Computed values

With r²SCAN+rVV10//rev-vdW-DF2, we obtain for C2H5(ads) → CH3CH(ads) + H(ads) on ε-TaN(10-11) (N termination) (remark: not checked against measurements) a reaction energy (each species adsorbed separately) of -0.52 eV.
With r²SCAN+rVV10//rev-vdW-DF2, we obtain for the elementary step CHNH2* + * → CNH2* + H* on Ru(10-15) (remark: not checked against measurements) a reaction energy (each species adsorbed separately) of -0.69 eV.
With RPBE//rev-vdW-DF2, we obtain for the reaction Mo(C6H6)* → Mo(cyclo[CCHCHCHCHCH])* + H* on Si-terminated hexagonal MoSi2(10-11) an activation barrier from the adsorbed reactant of 2.15 eV.
With PBE0-D3(BJ)//ωB97X-D3(BJ), we obtain for gaseous Sn(NEtMe)4 (name: tetrakis(ethylmethylamido)tin) (remark: not checked against measurements) a vertical ionization energy of 6.98 eV, an adiabatic ionization energy of 6.71 eV, an adiabatic electron affinity of 0.39 eV and an anion vertical detachment energy of 1.68 eV.
With rev-vdW-DF2//r²SCAN+rVV10, we obtain for the reaction C2H5* + H* → C2H6(g) (recombinative desorption) at an adatom and the nearest rest atom (N-C2H5 and Ga-H) on GaN(0001)-2x2 (N adatoms, otherwise H-covered) (1.05 nm² surface cell) (remark: r2SCAN+rVV10 missed its lab check on barriers; the reference surface relaxed to a lower form) an activation barrier of 3.74 eV and a reverse barrier (from the adsorbed products) of 2.02 eV.
Calculations on Cl substituting for Ru at the Σ3 (111)[1-10] symmetric tilt grain boundary in CsCl-type RuAl (3.24 solute atoms per nm²) with LAK + Landauer transport (remark: the same calculation in r2SCAN missed its lab check on pure metals' clean boundaries; the solute changed the boundary's structure; the functionals differ widely on the added resistance; may not be converged) yield a specific resistance added to the clean boundary's of 0.27 fΩ m², a specific resistance of 1.80 fΩ m², a mean electron reflection probability of 71.5 % and a Landauer conductance per area of 0.3965 ×10¹⁵ S/m².
Calculations on TiN(100), N/Ti-terminated: C2H2* → 2 CH* with optB88-vdW//rev-vdW-DF2 (remark: the same calculation in rev-vdW-DF2 missed its lab check) yield an activation barrier from the adsorbed reactant of 1.53 eV and an energy of the transition state relative to the gas-phase reactant of 0.85 eV.
With ωB97M-V/SMD//B3LYP-D4 with 12 explicit outer waters plus a DLPNO-CCSD(T) correction found without them, we obtain for the acid dissociation [Ge(OH)3(H2O)2]⁺(aq) ⇌ [Ge(OH)4](aq) + H2O + H⁺(aq) (remark: the same calculation in ωB97M-V/SMD missed its lab check; the method's mean absolute error on like measurements is 1.9 log units) a pKa at 25 °C of -2.1.